Within DFT (r2SCAN), an Ag dopant on a Cu site (Ag<sub>Cu</sub>) in RuNi<sub>2</sub>Cu [No. 8] (1/9 substitution) is found to have a unit-cell parameter a of 4.453 Å, a b-axis length of 2.570 Å, a unit-cell parameter c of 8.455 Å, a mean distance between the dopant and its 12 nearest neighbours of 2.636 Å and a per-atom volume change ΔV/V<sub>0</sub> of 1.271 %.

Within optB86b-vdW, Ti<sub>3</sub>VRu<sub>8</sub>Ni<sub>4</sub> [No. 139] (remark: doubtful: it includes the strain energy of another functional's geometry) is found to have an enthalpy of mixing ΔH<sub>mix</sub> from the P4/mmm end members VRu<sub>2</sub>Ni and TiRu<sub>2</sub>Ni of -1.730 meV atom⁻¹.

A Ge dopant on a Bi site (Ge<sub>Bi</sub>) (6-fold site) in laitakarite (Bi<sub>4</sub>Se<sub>3</sub>) [No. 166] (1/16 substitution) was studied in HSE06+D3(BJ) (remark: doubtful: it includes the strain energy of another functional's geometry), where its substitution energy E<sub>sub</sub> equals 0.36 eV.

Rb<sub>3</sub>NbSe<sub>2</sub>Te<sub>2</sub> [No. 42] was studied in hybrid DFT (HSE06), where its formation enthalpy equals -1.08 eV/atom.

the (110) Sr<sub>4</sub>ZnIn<sub>3</sub> surface [No. 123] (slab thickness = 5.6 Å) was studied in DFT-LDA, where its WF equals 2.01 eV.

SmRh [No. 221] was studied in PET-OMat-S (machine-learned potential), where its formation enthalpy equals -0.70 eV/atom.

A P dopant on a Se site (P<sub>Se</sub>) (site 4 of 4) in a sheet of Zr<sub>3</sub>TaSe<sub>8</sub> (x_P = 12.5%) was studied in mBEEF (remark: doubtful), where its WF equals 6.00 eV.

Cr9LiSi17 [C2] was studied in DFT (PBEsol) (remark: doubtful), where its maximum spin magnetic moment on a single atom equals 0.050 μB.

A P dopant on a Mg site (P<sub>Mg</sub>) in antifluorite dimagnesium germanide [No. 225] (1/16 substitution) was studied in GAM (remark: doubtful), where its substitution energy E<sub>sub</sub> equals 0.97 eV.

Within WC, the (11-20) surface of NiCu5 [P-3m1] (7.5 Å film) is found to have a density of states within about 0.2 eV of the Fermi energy of 0.499 states/eV per atom, a spin polarisation in the vicinity of the Fermi level of -22.10 % and a maximum spin magnetic moment on a single atom of 0.473 μB.

Within DFT (r2SCAN), an Ag dopant on an Au site (Ag<sub>Au</sub>) in FrAu<sub>3</sub>Se<sub>2</sub> [No. 164] (1/18 substitution) is found to have a substitution energy E<sub>sub</sub> of -0.04 eV.

Within DFT (PBEsol), the (11-20) Ni<sub>2</sub>CuAl<sub>4</sub> surface [No. 166] (slab thickness = 6.1 Å) is found to have a density of states within about 0.2 eV of the Fermi energy of 0.439 states/eV per atom.

Within WC, Ca substituting for Mg in Mg2TiIn3S8 [R-3m] (1 in 4) is found to have a density of states within about 0.4 eV of the Fermi energy of 0.278 states/eV per atom, a spin polarisation in the vicinity of the Fermi level of 69.07 %, a total spin moment per cell of 1.875 μB and a maximum spin magnetic moment on a single atom of 0.743 μB.

BaMgAg [No. 129] was studied in DFT-LDA, where its density of states within about 0.4 eV of the Fermi energy equals 0.703 states/eV per atom.

Within hybrid DFT (HSE06), a Cu dopant on a Co site (Cu<sub>Co</sub>) (site 4 of 7) in Co<sub>7</sub>Pd<sub>2</sub>Ni [No. 156] (x_Cu = 14.3%) is found to have a density of states within about 0.4 eV of the Fermi energy of 0.372 states/eV per atom, a spin polarisation in the vicinity of the Fermi level of -39.00 %, a total spin moment per cell of 12.94 μB and a maximum spin magnetic moment on a single atom of 2.172 μB.

Within hybrid DFT (HSE06), a (110)-oriented film of PtCuAl (≈8 Å thick, Cu → Ag substitution at the outermost Cu sites) is found to have a density of states within about 0.2 eV of the Fermi energy of 0.310 states/eV per atom.

the (010) Al<sub>2</sub>BAs<sub>3</sub> surface [No. 44] (slab thickness = 17.1 Å) was studied in DFT (PBEsol), where its computed band gap equals 0.42 eV.

Within r²SCAN+rVV10, the (100) surface plane of ruthenia (RuO<sub>2</sub>) [No. 12] (slab thickness = 20.7 Å) is found to have a density of states within about 0.2 eV of the Fermi energy of 0.546 states/eV per atom.

A Ru dopant on a Cu site (Ru<sub>Cu</sub>) in delafossite copper indium oxide [No. 166] (1/7 substitution) was studied in SOGGA, where its substitution energy E<sub>sub</sub> equals 2.84 eV.

Cd2Sn4Se5S [Cmmm] was studied in r²SCAN+rVV10, where its formation enthalpy equals -0.50 eV/atom.

Within SCAN, LaTi<sub>2</sub>O<sub>6</sub> [No. 121] is found to have a density of states within about 0.4 eV of the Fermi energy of 0.498 states/eV per atom.

Within r²SCAN+SOC, the (100) Ag<sub>8</sub>Ge surface [No. 139] (slab thickness = 8.6 Å) is found to have a density of states within about 0.2 eV of the Fermi energy of 0.274 states/eV per atom.

Within DFT (PBEsol), Cs<sub>3</sub>Bi<sub>3</sub>S<sub>3</sub>TeSe<sub>2</sub> [No. 8] (remark: doubtful) is found to have a directionally averaged hole effective mass (harmonic mean) of 0.646 m_e.

UOS [P4/nmm] was studied in DFT (r2SCAN) (remark: doubtful), where its density of states within about 0.4 eV of the Fermi energy equals 0.400 states/eV per atom and its spin polarisation in the vicinity of the Fermi level equals 97.68 %.

the (11-20) Cs<sub>4</sub>BeP<sub>2</sub> surface [No. 166] (slab thickness = 9.0 Å) was studied in hybrid DFT (HSE06), where its surface energy γ equals 0.25 J/m^2.

Within hybrid DFT (HSE06), a neutral Zn-on-Ni antisite (Zn<sub>Ni</sub>) (site 2 of 2) in Ni<sub>6</sub>ZnSn [No. 187] (24-atom simulation cell, with respect to the elemental phases) (remark: doubtful: it includes the strain energy of another functional's geometry) is found to have a formation enthalpy of -0.04 eV.

MnPd<sub>3</sub>Pt<sub>2</sub> [No. 5] was studied in hybrid DFT (HSE06) (remark: not the ground state), where its computed band gap equals 0.00 eV.

Within rVV10, HfZrCu<sub>2</sub>Sn<sub>4</sub> [No. 99] is found to have a density of states within about 0.4 eV of the Fermi energy of 0.424 states/eV per atom.

Within r²SCAN+SOC, the (10-10) CaIrSn surface [No. 189] (slab thickness = 6.2 Å) is found to have a WF of 3.11 eV.

A Zn dopant on a Ni site (Zn<sub>Ni</sub>) (site 7 of 7) in IrNi<sub>7</sub>GeSi<sub>7</sub> [No. 6] (1/14 substitution) was studied in optPBE-vdW, where its substitution energy E<sub>sub</sub> equals 1.75 eV.

RbAg<sub>3</sub>Te<sub>2</sub> [No. 12] was studied in HISS+SOC, where its computed minimum vertical band gap equals 1.091 eV.

Mn5Fe5Ga2 [C2/m] was studied in DFT (r2SCAN), where its density of states within about 0.4 eV of the Fermi energy equals 0.863 states/eV per atom, its spin polarisation in the vicinity of the Fermi level equals -6.72 % and its maximum spin magnetic moment on a single atom equals 3.047 μB.